DFT results

| Formula | Method | Separation work [J/m2] | Shortest distance across the interface [Å] | Interfacial dipole energy [eV] |
|---|---|---|---|---|
| tetragonal SnO2 (100) grown on orthorhombic Sb2Se3 (100) | r2SCAN+rVV10 | 0.38 | 2.23 | 1.00 |
| hexagonal SrCuAs (0001) grown on hexagonal MoS2 (0001) | r2SCAN+rVV10 | 0.84 | 2.94 | -2.29 |